DFT results

| Formula | Space group | System | Theory | Remark | Result |
|---|---|---|---|---|---|
| tetragonal Bi2O2Se | I4/mmm | under +4.5% shear between [001] and [110] | r2SCAN | - | lowest optical phonon at the zone centre (negative if imaginary) 24.26 cm⁻¹ |
| hexagonal HgMgO2 | P63/mmc | - | PET-OMAD-S (machine-learned potential) | - | lowest optical phonon at the zone centre (negative if imaginary) -41.42 cm⁻¹ |
| monoclinic Ti3TaSi2Ge2 | Pm | - | SevenNet-0 (machine-learned potential) | - | lowest optical phonon at the zone centre (negative if imaginary) 84.69 cm⁻¹ |
| Nb8Au | I4/mmm | - | PET-OMat-S (machine-learned potential) | - | lowest optical phonon at the zone centre (negative if imaginary) 94.73 cm⁻¹ |
| PdAu2Zn2 | R-3m | -1.5% biaxial strain in the (0001) plane, other dimensions held | HSE06 | - | lowest optical phonon at the zone centre (negative if imaginary) 102.9 cm⁻¹ |
| monoclinic Y2C3N6 | C2/m | ε_biax = -2.4% in the (001) plane | PBEsol | - | lowest optical phonon at the zone centre (negative if imaginary) 114.3 cm⁻¹; mean electronic relative permittivity 4.789; long-wavelength refractive index (mean over directions) 2.188 |
| orthorhombic ZnRhSr2 | Amm2 | - | PET-MAD-S 1.6 (machine-learned potential) | - | lowest optical phonon at the zone centre (negative if imaginary) 80.48 cm⁻¹ |
| CaCuPtSi2 | I-4m2 | +2.4% biaxial strain in the (001) plane | PBEsol | - | lowest optical phonon at the zone centre (negative if imaginary) 71.41 cm⁻¹ |
| Ba4SSe3 | Pmmm | - | r2SCAN | - | lowest optical phonon at the zone centre (negative if imaginary) 56.09 cm⁻¹; mean lattice thermal conductivity at 300 K 4.866 W/(m K); mean lattice thermal conductivity at 300 K with a single isotope of each element 4.916 W/(m K) |
| L1₂-ordered AgPd3 | - | ε_biax = -2.25% in the (001) plane | r2SCAN | - | lowest optical phonon at the zone centre (negative if imaginary) 133.1 cm⁻¹ |
| orthorhombic Au2Ti3Ta | Amm2 | - | r2SCAN | - | lowest optical phonon at the zone centre (negative if imaginary) 55.51 cm⁻¹ |
| tetragonal GaCd2AuO4 | I-42m | - | r2SCAN | - | lowest optical phonon at the zone centre (negative if imaginary) -102.1 cm⁻¹ |
| orthorhombic CuNCO | Cmcm | - | rVV10 | - | lowest optical phonon at the zone centre (negative if imaginary) -77.81 cm⁻¹ |
| monoclinic Zr3HfO8 | P2/m | - | PET-OMat-S (machine-learned potential) | - | lowest optical phonon at the zone centre (negative if imaginary) 79.92 cm⁻¹; mean lattice thermal conductivity at 300 K 9.904 W/(m K); mean lattice thermal conductivity at 300 K with a single isotope of each element 9.984 W/(m K) |
| monoclinic Bi3Pt2Fe2Zr4Sb | C2 | - | PET-OMat-S (machine-learned potential) | - | lowest optical phonon at the zone centre (negative if imaginary) 77.86 cm⁻¹ |
| Sn2GeSi2 | R-3m | +1.6% biaxial strain in the (0001) plane, other dimensions held | r2SCAN | - | lowest optical phonon at the zone centre (negative if imaginary) 33.72 cm⁻¹ |
| tetragonal Zr3Mg | I4/mmm | +1.5% equibiaxial strain in (001), other strain components zero | PET-MAD-S 1.6 (machine-learned potential) | - | lowest optical phonon at the zone centre (negative if imaginary) 89.08 cm⁻¹ |
| tetragonal AuLiNi6Pt4 | I4/mmm | lattice parameters set to Pt4Pd6LiAu values | r2SCAN | doubtful: the result may have an error that comes from the set-up or the analysis | lowest optical phonon at the zone centre (negative if imaginary) -332.2 cm⁻¹ |
| hexagonal InCu | P63/mmc | ε_[1-100] = +3%, uniaxial | PBEsol | - | lowest optical phonon at the zone centre (negative if imaginary) 106.2 cm⁻¹ |
| cubic AlIrRuHf | F-43m | - | MACE-MPA-0 (machine-learned potential) | - | lowest optical phonon at the zone centre (negative if imaginary) 159.0 cm⁻¹ |
| hexagonal Cr3Ta4 | P6/mmm | ε_[0001] = +2.4%, uniaxial | r2SCAN | - | lowest optical phonon at the zone centre (negative if imaginary) 106.0 cm⁻¹ |
| trigonal Hg2SeTe | P3m1 | +2.25% [1-100] uniaxial strain, lateral dimensions fixed | PBEsol | - | lowest optical phonon at the zone centre (negative if imaginary) 18.12 cm⁻¹ |
| hexagonal MoWS4 | P-6m2 | -3% [11-20] uniaxial strain, lateral dimensions fixed | rev-vdW-DF2 | - | lowest optical phonon at the zone centre (negative if imaginary) 30.27 cm⁻¹ |
| tetragonal ZnTiZr4 | P4/mmm | - | r2SCAN | - | lowest optical phonon at the zone centre (negative if imaginary) 71.26 cm⁻¹ |
| orthorhombic Ga3AlCo4Y2 | Amm2 | - | r2SCAN | - | lowest optical phonon at the zone centre (negative if imaginary) 60.26 cm⁻¹ |
| rhombohedral NiCoHfSi3 | R3m | ε_biax = -1% in the (0001) plane | PET-OMAD-S (machine-learned potential) | - | lowest optical phonon at the zone centre (negative if imaginary) 118.5 cm⁻¹ |
| monoclinic Sc4GeSe2P | P2/m | - | r2SCAN | - | lowest optical phonon at the zone centre (negative if imaginary) 112.3 cm⁻¹ |
| Ni2SiO4 | Fd-3m | +1.5% biaxial strain in the (111) plane | PET-OMat-S (machine-learned potential) | - | lowest optical phonon at the zone centre (negative if imaginary) 148.4 cm⁻¹ |
| Sr2LaTaO6 | R-3 | - | PBEsol | - | lowest optical phonon at the zone centre (negative if imaginary) 77.85 cm⁻¹; mean electronic relative permittivity 4.477; long-wavelength refractive index (mean over directions) 2.116; birefringence (extraordinary less ordinary index) -0.025 |
| rhombohedral SnIn2Au2Sb | R3m | - | r2SCAN | - | lowest optical phonon at the zone centre (negative if imaginary) 29.26 cm⁻¹ |
| cubic Co4RhNb | F-43m | - | PBEsol | - | lowest optical phonon at the zone centre (negative if imaginary) 102.2 cm⁻¹ |
| rhombohedral Ni3La2Ge | R-3m | - | PET-OMat-S (machine-learned potential) | - | lowest optical phonon at the zone centre (negative if imaginary) 69.26 cm⁻¹ |